Formula; Space group; System; Method; Remark; Result; measured
cubic Y4P3Bi; Pm-3m, No. 221; at 1 GPa; hybrid DFT (HSE06); -; V/N 24.6 Å3/atom; -
Ru2Al3Ga; C2; -; DFT (r2SCAN); -; formation energy -0.70 eV atom⁻¹; -
monoclinic CsH3Cu2S2O10; C2/m, No. 12; -; DFT (r2SCAN); -; "shear modulus (VRH average) 17.26 GPa; E_VRH 42.42 GPa; Voigt-Reuss-Hill Poisson ratio ν_VRH 0.229; longitudinal wave velocity of the polycrystalline aggregate 3.702 km/s; transverse wave speed c_T in a polycrystalline solid 2.196 km/s; Debye temperature derived from elastic moduli 311.5 K"; -
rhombohedral ScInGaNiO6; R3, No. 146; -; DFT (r2SCAN); -; V/N 10.7 Å3/atom; -
rhombohedral Al5As4Sb; R-3m, No. 166; -; MS-B86bl; doubtful; electronic DOS in a window of about ±0.2 eV centered on the Fermi energy 0.289 states/eV per atom; -
Hf3Ti3CoSb2; P-62m; -; PET-OMat-S (machine-learned potential); -; "elastic constant C44 63.05 GPa; Voigt-Reuss-Hill Poisson ratio ν_VRH 0.288; longitudinal wave velocity of the polycrystalline aggregate 4.532 km/s; transverse wave speed c_T in a polycrystalline solid 2.471 km/s; Debye temperature derived from elastic moduli 306.2 K"; -
cubic KTaO3; -; +0.5% biaxial strain in the (110) plane; DFT (PBEsol); -; electron band mass 0.39 m_e; unstrained KTaO3 (perovskite, Pm-3m): electron mass 0.8 m_e (density-of-states, Seebeck coefficient)
hexagonal YAuO2; P6_3/mmc, No. 194; +3% uniaxial strain along [11-20], other dimensions held; DFT (PBEsol); without LO-TO splitting; highest-frequency Γ mode without LO–TO splitting 666 1/cm; -
tetragonal MnFe2Pt2Pd5; P4mm, No. 99; -2.4% biaxial strain in the (001) plane; DFT (LDA); -; "electronic DOS in a window of about ±0.2 eV centered on the Fermi energy 1.068 states/eV per atom; spin polarization near the Fermi level -21.01 %; maximum site-projected spin moment 3.677 μB"; -
C2H6Hg2O6Se2; C2/c; at 6 GPa; HSE06+D3; -; V/N 11.0 Å3/atom; -
orthorhombic LaLuO3; Imma, No. 74; -; MACE-MPA-0 (machine-learned potential); without LO-TO splitting; highest-frequency Γ mode without LO–TO splitting 631 1/cm; -
orthorhombic CSe2; Pbcn, No. 60; at 2 GPa; r2SCAN+D3(BJ); -; V/N 24.8 Å3/atom; -
triclinic Cu4In2Al2S6TeSe; P1, No. 1; -; hybrid DFT (HSE06); -; theoretical E_g^dir 1.839 eV; -
tetragonal Pd5Au2Cu; I4/mmm, No. 139; +0.75% uniaxial strain along [100]; EAM (force field); -; V/N 15.0 Å3/atom; -
monoclinic RbGdSeS; P2/m, No. 10; on the lattice of CsGdSeS; hybrid DFT (HSE06); -; total magnetic moment per atom 1.75 μ_B/atom; -
Al2B4SbAs5; Cm; -; DFT (PBEsol); -; electronic DOS in a window of about ±0.4 eV centered on the Fermi energy 0.157 states/eV per atom; -
cubic MnCo2In; Fm-3m, No. 225; -; DFT (PBEsol); -; formation energy 0.06 eV atom⁻¹; -
beta′-TaRu; -; at 4 GPa; DFT (r2SCAN); -; ΔV/V_0 -1.432 %; -
orthorhombic Cs3VO4; Imm2, No. 44; -; PET-MAD-S 1.6+D3(BJ) (machine-learned potential); -; bulk modulus 27 GPa; -
rhombohedral RbYIn2Br6; R3, No. 146; +1.6% biaxial strain in the (10-10) plane; revPBE0; -; theoretical electronic band gap 4.84 eV; -
rhombohedral AuCu2Sn4; R-3m, No. 166; -; PET-OMat-S (machine-learned potential); -; formation energy -0.07 eV atom⁻¹; -
Mg2PbCl6; P-31m; -1.5% biaxial strain in the (0001) plane; hybrid DFT (HSE06); -; "lattice parameter along the a axis 6.399 Å; c 6.367 Å; mass density 3.446 g cm⁻³; mean nearest-neighbour distance 2.538 Å; shortest Mg–neighbor distance in the first coordination shell 2.491 Å; distance from Mg to its farthest first-shell neighbor 2.491 Å"; -
hexagonal BaSi2; P6/mmm, No. 191; -; DFT (PBEsol); -; "electronic DOS in a window of about ±0.2 eV centered on the Fermi energy 0.573 states/eV per atom; Fermi velocity averaged over the Fermi surface 5.517 10⁵ m/s"; -
trigonal Ba2CdZnO2S2; P3m1, No. 156; -; GLLB-SC; -; theoretical E_g^dir 3.813 eV; -